Computed values

| compound | symmetry | system | functional | result |
|---|---|---|---|---|
| nickel gallium chromium selenide (NiGaCr₄Se₈) | F4̄3m | - | r2SCAN meta-GGA | phonon contribution to the Helmholtz free energy (T = 50 K) 33 meV/atom; phonon contribution to the Helmholtz free energy (T = 100 K) 30 meV/atom; phonon contribution to the Helmholtz free energy (T = 200 K) 13 meV/atom; phonon contribution to the Helmholtz free energy (T = 298 K) -15 meV/atom; phonon contribution to the Helmholtz free energy (T = 600 K) -143 meV/atom; phonon contribution to the Helmholtz free energy (T = 1000 K) -372 meV/atom |
| Ba₃OS₂ | P3̄m1 | - | r2SCAN+rVV10 and r2SCAN | frequency of the most intense IR-active phonon 111 cm-1; integrated intensity of the strongest infrared absorption band 1664 km/mol; total integrated IR intensity 3083 km/mol; frequency of the highest polar LO mode 331 cm-1 |
| bridgmanite (MgSiO3) | Pnma | at 600 K | r2SCAN meta-GGA | median mean free path of heat-carrying phonons 14 nm; median speed of heat-carrying phonons 5.7 km s⁻¹; median phonon lifetime (heat-carrying modes) 2.1 ps |
| pyrochlore manganese pyroantimonate | - | T/K = 300 | r2SCAN+U | lattice thermal conductivity (kL) 2.5 W/(m·K); monoisotopic lattice thermal conductivity 2.5 W/(m·K); phonon thermal conductivity κph in grains of size 100 nm 2.1 W/(m·K); lattice thermal diffusivity 0.95 mm²/s; volumetric heat capacity at constant volume 2.67 MJ/(m³ K); heat-capacity-weighted anharmonic linewidth (% of frequency) 6.0 |